Computed values

According to GGA-PBEsol, scandium-doped ZrO2 in the polar Pca2_1 phase, Sc on 18.8% of cation sites with compensating V_O on 4.69% of O sites (no applied stress, one SQS realization with cell contents Zr26Sc6O61) (remark: not checked against measurements; a more distorted form of the stress-free polar phase is lower) has an average high-frequency dielectric constant ε∞ of 5.34.
At the LAK on r²SCAN geometries level, an O atom (bonded to 2 In and 2 Zn; 3.88 Å from the defect) at an O vacancy (charge 0; the missing O was bonded to 1 In and 3 Zn; nearest metals Zn at 1.7 Å, Zn at 1.9 Å, In at 2.2 Å, Zn at 2.4 Å and Zn at 3.1 Å) in a-In-Zn-O (cation ratio In:Zn = 1:3) (remark: such values missed their lab check; a learned potential made the glass; it may ionize in a larger cell) shows a ¹⁷O NMR quadrupolar coupling parameter C_Q of 3.19 MHz.
At the PBEsol (partly with r²SCAN force constants) + T-matrix and Boltzmann transport level, the H_i defect in α-gallium sesquioxide (defect charge +1, conc. 1E20 cm-3, w/o free-carrier scattering, directional avg.) (remark: the same calculation in r2SCAN missed its lab check on dopants that give free carriers; the defect's scattering is probably a little low) shows a loss of lattice thermal conductivity (LTC) at 300 K of 5.8 % and an extra thermal resistivity at T = 300 K of 4.0 m K/kW.
At the r²SCAN level, a Zn atom (neighbours O at 1.95, 1.99, 2.01 and 2.03 Å; nearest metal In at 3.09 Å) in amorphous InGaZnO_x (In/Ga/Zn molar ratio 4/1/1) (sample 2, generated by quenching, no defect introduced) (remark: not checked against measurements; a learned potential made the glass) shows an initial-state Zn 1s binding energy relative to the average for zinc in the defect-free film of 0.14 eV.
According to RPBE//rev-vdW-DF2, the surface reaction Mo(C6H6)(CO)_ads → Mo(C6H6)_ads + CO_ads on Mo(110) with an O precoverage of 8.0 × 10¹⁴ atoms/cm² (surface cell area 1.12 nm²) (remark: the barrier may be too high, as the path starts above the reactants' lowest state; the layer rearranges into a higher form than its reference, and a lower one may exist) has an ETS − E(separately adsorbed products) of 0.73 eV.
According to transition-state theory on ωB97M-V//r²SCAN+rVV10, the reaction HfCl4 → HfCl3* + Cl* at a full inhibitor layer of trimethoxy(propyl)silane (bound by Si(nPr)(OMe)3 + H* → SiC5H13O2* + CH4O; 2.5 per nm²), less one molecule per cell, on amorphous HfO2 surface bearing 6.7 OH groups per nm² (surface cell area 1.19 nm², p = 10 Pa) (remark: not checked against measurements; from a constrained structure, not a true saddle; one patch of a glass that a learned potential made; the product can fall back, so it assumes a further step that takes 1 s; with estimated vibrations) has a log10 of the net turnover frequency in s⁻¹ at 150 °C, neglecting competing reactions of -6.1, a log10 of the net turnover frequency in s⁻¹ at 250 °C, neglecting competing reactions of -4.8 and a log10 of the net turnover frequency in s⁻¹ at 350 °C, neglecting competing reactions of -4.0.
According to LC-ωPBE-D3(BJ)/SMD//B3LYP-D4 with no outer waters, the aqueous conversion of [B(C2H3O2)(OH)2] (trigonal planar, singlet, ligand bound by 1 carboxyl O) to [B(C2H3O2)(OH)2(H2O)] (tetrahedral, singlet, ligand bound by 1 carboxyl O) (balanced by liquid water; ligand, in any protonation state: acetate) (remark: not checked against measurements) has a standard free energy change ΔG° at 25 °C of 26.0 kJ mol⁻¹.
At the TASK on r²SCAN geometries level, sulfur-doped GaAs (F-43m) with a dopant concentration of 8.1×10²⁰ atoms/cm³ (3.7% of the arsenic replaced) (neutral dopants arranged periodically, fixed undoped r2SCAN cell, without spin-orbit interaction) (remark: not checked against measurements) shows a valence-band shift ΔEv relative to the undoped crystal, aligned at the host cores of -0.083 eV, an unfolded spectral weight of the valence band maximum of 97 %, a sulfur character of the valence band edge of 1.2 %, a host-core-aligned shift of the conduction band minimum (CBM) with doping of -0.238 eV, a band-unfolding weight of the CBM state of 74 % and a proportion of the CBM wavefunction residing on S of 5.7 %.
According to scalar-relativistic MP2, a single gas-phase pair of neutral Na and Tl atoms (lowest-energy state found, with respect to the isolated atoms) (remark: not checked against measurements; lacks spin-orbit coupling, which matters here) has a pair potential V(r) at r = 1.5 Å of 15.34 eV, a pair potential V(r) at r = 1.6 Å of 10.63 eV, a pair potential V(r) at r = 1.8 Å of 5.257 eV, a pair potential V(r) at r = 2 Å of 2.483 eV, a pair potential V(r) at r = 2.2 Å of 1.030 eV and a pair potential V(r) at r = 2.4 Å of 0.262 eV.
According to r²SCAN+rVV10, one NH3 molecule in a-SiBCN (8 at.% H, Si28B24N54C8H10 supercell) (one cell's bottleneck, ring composition 3 Si, 4 B, 1 C, 6 N, center 1.67 Å from the nearest unperturbed host atom, shortest guest–host distance 1.84 Å (H–N)) (remark: not checked against measurements; the glass is a bond-switching model; for the intact gas, which may also react with the glass; a lower path may be missing) has an ETS − E_gas for permeation (TS: highest point of the easiest path through the glass, gas: free-gas reference state) of 1.58 eV, an activation energy for diffusion, from the most stable site to the top of the easiest path through the glass of 2.63 eV and a zero-point energy correction to the permeation barrier of 0.15 eV.
According to PBEsol + Boltzmann transport with a constant relaxation time, TaRuSi (Ima2) (crystal structure from r2SCAN, cell edges c, a, b in order of increasing length) (remark: the same calculation in r2SCAN missed its lab check on Hall coefficients for a constant mean free path; so anisotropic that a polycrystal's value can lie far from the mean) has an ordinary Hall coefficient R0 at 295 K in a weak field parallel to a (negative for electron-like carriers) of -14.4 ×10⁻¹⁰ m³/C, an ordinary RH (B ∥ b, B → 0, 295 K) of -5.13 ×10⁻¹⁰ m³/C, an ordinary Hall coefficient R0 in the low-field limit (T = 295 K, H ∥ c, negative for electrons) of 0.273 ×10⁻¹⁰ m³/C and a directionally averaged low-field Hall coefficient R0 at T = 295 K of -6.42 ×10⁻¹⁰ m³/C.
At the PBEsol ΔSCF on r²SCAN+rVV10 geometries level, chlorinated rutile TiO2(110), with 2.6 terminal Cl and 2.6 bridging Cl per nm² (remark: its lab check passed, but had no case like this; the substrate's Ti line converged slowly; its calibration, in a metal, may not carry over) shows a Ti 2p3/2 core-electron binding energy (CEBE) in the slab interior at ~6 Å depth, referred to vacuum and anchored to one measured line of 463.78 eV.
At the harmonic transition-state theory on RPBE//rev-vdW-DF2 level, the reaction Mo(NH2)Cl2* → Mo(NH)Cl2* + H* on Mo/N-terminated β-Mo2N(001) shows a log10(k1/s⁻¹), forward step, T = 200 °C of -1.5, a log10(k1/s⁻¹), forward step, T = 300 °C of 1.2, a log10(k1/s⁻¹), forward step, T = 400 °C of 3.1 and a log10(k_rev/s⁻¹) at 300 °C, per site at unit coverages of 0.0.
At the ωB97M-V//ωB97X-D3(BJ) level, the gas-phase dissociative electron attachment e⁻ + FeCp2 → FeCp⁻ + Cp (remark: not checked against measurements) shows an Eth (thermochemical, 0 K) of 3.39 eV.
According to HSE06 on r²SCAN geometries, a Ga atom (bonded to 5 O at 1.86 to 2.18 Å) in InGaZnO4 quenched into the amorphous state at 270 K ps⁻¹ (sample 7, generated by quenching, no defect introduced) (remark: such values missed their lab check; a learned potential made the glass) has a ⁷¹Ga C_Q of -16.7 MHz.
At the HSE level, a V_Si-In_Si pair in elemental silicon (M_tot = 0 μ_B at q = +1, M_tot = 1 μ_B at q = 0) (remark: it has rearranged away from the named sites) shows a ΔQ in the one-dimensional configuration coordinate diagram (+1/0) of 0.71 amu^½ Å and a maximum atomic displacement between charge states +1 and 0 of 0.03 Å.
At the LC-ωPBE-D3(BJ)/SMD//B3LYP-D4 level, the Si(OH)3-NHSiH3 + N(CH3)4⁺/OH⁻ reaction in water (Si–N cleavage, silicon nitride cluster model) (reactants plus 3 explicit H2O, preformed etchant complex conc. 1 M, associative mechanism) (remark: this method missed its lab check; in ωB97M-V/SMD it lies below a neighboring minimum, so is no barrier from that side) shows a TS3 free energy vs. free reactants (H transfer with Si-N bond rupture, 25 °C) of 30.1 kJ mol⁻¹.
According to LAK with a full core hole on r²SCAN geometries, an O atom (of a hydroxyl; neighbours In at 2.24 Å (which has 5 O), In at 2.33 Å (6 O), In at 2.37 Å (6 O), Zn at 2.49 Å (5 O); H at 0.972 Å; 0.97 Å from the defect) at interstitial H (charge +1; as a hydroxyl; nearest metals Zn at 2.5 Å, In at 2.7 Å, Zn at 2.7 Å, In at 2.8 Å and Zn at 2.8 Å) in amorphous InGaZnO_x (In/Ga/Zn molar ratio 3/1/1) (remark: such values missed their lab check; a learned potential made the glass) has an oxygen K-edge absorption threshold shift ΔE relative to the same atom in the absence of the defect of 2.23 eV and a change in oxygen K-edge X-ray absorption centroid energy from that of the same atom without the defect of 1.18 eV.
At the HSE06 ΔSCF on r²SCAN geometries level, a Ga atom (with a share of the trapped electrons; neighbours O at 1.89, 1.89 and 1.98 Å; nearest metal Zn at 2.38 Å; 2.68 Å from the defect) at interstitial H (charge -1; as a hydroxyl; nearest metals Ga at 2.3 Å, Zn at 2.4 Å, Ga at 2.7 Å, Ga at 2.8 Å and Zn at 2.9 Å) in a-Ga-Zn-O (cation ratio Ga:Zn = 1:2) (remark: not checked against measurements; a learned potential made the glass; metals trap two of the electrons, and in HSE06 such forms are almost never as stable as charge +1; without the cell's charged background, about 0.2 eV higher per unit of positive charge) shows a gallium 2p core-level binding energy minus its mean value in the film without defects of -0.97 eV.
According to PBEsol + Landauer transport, 6.7 O atoms/nm² at the interface between CsCl-type RuSi(110) and CsCl-type RuSi(110) (bottom-up layer sequence, 0° between close-packed rows) (remark: the same calculation in r2SCAN missed its lab check on sharp joins of pure metals; an idealized interface; a lower structure may exist) has an AR of 6.02 fΩ m², an average probability of electron reflection of 73.2 % and a Landauer conductance per unit area of 0.1216 ×10¹⁵ S/m².
At the rev-vdW-DF2 level, the surface reaction SiHCl* → SiCl* + H* on the Ni-terminated δ-Ni2Si(100) surface (axes b < a < c) (remark: this method missed its lab check) shows an activation energy from the adsorbed reactant of 0.24 eV.
According to HSE06 (relaxed in HSE06), self-trapped holes (a peroxide at charge +2) in amorphous In-Ga-Zn oxide (In:Ga:Zn = 5:1:6) (on atoms within a few Å of an O site at the top of the valence band, originally bonded to Ga at 1.90 Å, Zn at 1.95 Å, Zn at 2.07 Å, In at 2.33 Å) (remark: a learned potential made the glass; not checked against measurements, and a related check on crystals missed; one site in one model) has an effective U of the defect of -0.94 eV.
According to ωB97X-D3(BJ), the precursor complex for gas-phase formation of Ru(NH2)(OH)F4 by addition of RuOF4 and NH3 (spin multiplicity 1) has an entropy change from the isolated reactants at 298 K and 1 bar of -139.9 J/(mol K) and a Hirshfeld charge of the first reactant fragment of -0.32 e.
According to scalar-relativistic PBE0, an isolated pair of neutral C and Tl atoms (lowest electronic state found, relative to the separate atoms) (remark: not checked against measurements) has a pair potential V(r) at r = 0.5 Å of 791.3 eV, a pair potential V(r) at r = 0.6 Å of 445.2 eV and a pair potential V(r) at r = 0.7 Å of 257.1 eV.
According to HSE06 (relaxed in HSE06), O_i in amorphous In2O3 (at a site where it rests at charge 0 as a peroxide ion, with O bonded to In at 2.20 Å, In at 2.49 Å, In at 2.58 Å, In at 2.65 Å, and O bonded to In at 2.21 Å, In at 2.27 Å, In at 2.31 Å, Fermi level at the conduction band minimum, against ½O2) (remark: a learned potential made the glass; not checked against measurements, and a related check on crystals missed; one site in one model) has a defect formation energy, q = 0 of 0.89 eV, a defect formation energy, q = -1 of 1.23 eV and a defect formation energy, q = -2 of 0.72 eV.
According to r²SCAN on r²SCAN+rVV10 geometries, a surface Zn atom (bonded to 3 O, and to O of the adsorbate; 1.3 Å below the adsorbate-free surface's top heavy atom) beside intact adsorbed EtOH on hydroxylated wurtzite ZnO(0001), with 5.6 bridging OH per nm² (coverage 0.92 per nm²) (remark: the slab has an unscreened polarization field; at best metastable, as a reacted form is lower; a bond of the surface opens) has a Q_Bader of Zn (ground state) of 1.29 e and a Zn Bader charge (core-hole state, incl. hole charge) of 1.87 e.
At the PBEsol on HSE06 geometries level, an O_i-Cl_C pair in 4H-carborundum (4H polytype, charge 0, spin 1/2, on the quasi-cubic site of C, about Cs symmetry, nucleus: Cl with 2 Si at 2.10 to 2.21 Å and 1 O at 2.29 Å, part of the defect, 2.21 Å from the atom with the most spin) (remark: the isotropic part lacks core polarization; in a test radical the isotropic part was over 25% off the all-electron value) shows a ³⁵Cl isotropic hyperfine coupling constant of 85.1 MHz and a ³⁵Cl dipolar hyperfine constant T (A∥ = a_iso + 2T) of 0.38 MHz.
At the HSE06 on r²SCAN geometries level, an In atom (with a share of the trapped electrons; neighbours O at 2.16, 2.18, 2.18, 2.27 and 2.30 Å; nearest metal In at 3.08 Å; 2.84 Å from the defect) at interstitial H (charge -1; as a hydroxyl; nearest metals In at 2.7 Å, In at 2.8 Å, In at 2.8 Å, In at 2.8 Å and In at 2.9 Å) in a-In-Zn-O (cation ratio In:Zn = 5:1) (remark: such values missed their lab check, which had only other elements; a learned potential made the glass; metals trap two of the electrons, and in HSE06 such forms are almost never as stable as charge +1; includes a lasting rearrangement of the glass) shows a ¹¹⁵In nuclear quadrupole coupling constant (C_Q) of 134 MHz and an asymmetry parameter of the nuclear quadrupole interaction of 0.68.
At the r²SCAN-D4//ωB97X-D3(BJ) level, the gas-phase dissociation Ta(CH2Ph)Cl4 → Ta(CH2Ph)Cl3 + Cl (remark: not checked against measurements) shows a bond dissociation energy at 0 K of 3.88 eV.
According to LAK on r²SCAN geometries, an O atom (neighbours Ga at 1.86 Å (which has 5 O), Ga at 1.93 Å (4 O), Ga at 1.99 Å (4 O), Zn at 2.38 Å (5 O); 2.2 Å from the defect) at an O vacancy holding one H (charge +1; as H on metal; the missing O was bonded to 3 Ga; nearest metals Ga at 1.8 Å, Ga at 2.0 Å, Ga at 2.2 Å, Ga at 3.1 Å and Zn at 3.1 Å) in amorphous InGaZnO_x (In/Ga/Zn molar ratio 1/4/1) (remark: such values missed their lab check; a learned potential made the glass) has a ¹⁷O NMR quadrupolar coupling parameter C_Q of 5.14 MHz and an asymmetry parameter of the nuclear quadrupole interaction of 0.26.
According to transition-state theory on r²SCAN+rVV10, the reaction O-H* + acetone → O-(acetone·H)* on amorphous Al2O3 surface bearing 7.2 OH groups per nm² (surface cell area 1.11 nm², p = 10 Pa) (remark: this method missed its lab check on sticking probabilities; includes a surface proton's move; one patch of a glass that a learned potential made; the product can fall back, so it assumes a further step that takes 1 s; the slab has a lower form; with estimated vibrations) has a log10 of the net turnover frequency in s⁻¹ at 150 °C, neglecting competing reactions of -16.4, a log10 of the net turnover frequency in s⁻¹ at 250 °C, neglecting competing reactions of -16.1, a log10 of the net turnover frequency in s⁻¹ at 350 °C, neglecting competing reactions of -16.0 and a log10 of the net turnover frequency in s⁻¹ at 450 °C, neglecting competing reactions of -15.9.
At the r²SCAN-D4//PBE0-D3(BJ) level, the gas-phase reaction SeH(NHMe) → Se + MeNH2 (remark: not checked against measurements) shows a 298 K reaction enthalpy of 126.9 kJ mol⁻¹.